Calculated properties

DFT (r2SCAN) run on YGa2 (P6/mmm) finished: ε2^inter(3 eV) = 14, ε2^inter(5 eV) = 9.8
r²SCAN+rVV10 run on In3BrCl5 (Cmmm, no. 65) finished: EFG tensor eigenvalue Vzz for Br = -28.6 ×10²¹ V/m², ηQ(Br) = 0.03, magnitude of the Br quadrupole coupling constant = 213 MHz, highest zero-field quadrupole resonance frequency of the Br nuclei = 107 MHz